Ni2O(PO4) (Pnma, orthorhombic), (001) face
functional: r2SCAN meta-GGA
work function Φ: 6.66 eV

cubic ScB12
functional: r2SCAN meta-GGA
shear modulus G: 203 GPa
tensile modulus: 467 GPa

Ti10Ga3Sb3 (P-62m, hexagonal)
functional: r2SCAN+rVV10
elongation of the Wulff shape: 1
equilibrium crystal shape (ECS) flatness: 1.11
percentage of total facet area from the dominant form in the equilibrium morphology: 29 %
average surface energy γ_avg of the Wulff particle: 1.93 J/m²
formation energy at a particle size of 5 nm: -0.301 eV/atom
particle sphericity from the Wulff construction: 0.97

Hf6Os7Al16 (Fm-3m, cubic)
functional: GGA-PBEsol
formation energy: -0.51 eV/atom